First-principles data

Calculations on Br2 Cl2 Na2 V1 in #65 with r2SCAN+U+rVV10 yield a formation energy from the elements of -1.71 eV atom⁻¹.
With r2SCAN+U, we obtain for Ca2 Cr1 O6 Zr1 in #14 a mean Bader atomic volume of calcium of 11.5 Å^3, a mean Bader atomic volume of chromium of 6.7 Å^3, a mean Bader atomic volume of zirconium of 9.8 Å^3 and a mean Bader atomic volume of oxygen of 12.9 Å^3.